Calculated properties

crystal  symmetry  case  method  lowest Γ-point phonon frequency excluding acoustic modes (imaginary reported as negative) [cm^-1]
B2 NiAl  Pm-3m  -2% uniaxial strain along [110]  EAM (force field)  317.0
Au2SnSb  R-3m  -  MACE-MPA-0 (machine-learned potential)  70.61